DFT results

At the r2SCAN meta-GGA level, the Sc6Al2O (100) surface (Fm-3m) shows a surface formation energy of 1.30 J/m².

According to r2SCAN+rVV10, the (111) surface of dizirconium silicide (Zr2Si) (I4/mcm) has a surface formation energy of 2.42 J/m².

At the r2SCAN meta-GGA level, the (10-17) surface of CsScTe2 (R-3m) shows a surface formation energy of 0.27 J/m².

At the r2SCAN meta-GGA level, the Ca3CoNb2O9 (001) surface (P2_1/c) shows a surface formation energy of 1.10 J/m².

According to r2SCAN+rVV10, the (101) surface of In2Sn3S7 (P21/m) has a surface formation energy of 0.39 J/m².

At the r2SCAN+rVV10 level, the Ho3GaS6 (131) surface (Cmc2_1) shows a surface formation energy of 0.86 J/m².

At the r2SCAN meta-GGA level, the GaNb4S8 (100) surface (F-43m) shows a surface formation energy of 0.40 J/m².

At the r2SCAN meta-GGA level, the (110) surface of Mg3ZnO4 (Pmn21) shows a surface formation energy of 1.43 J/m².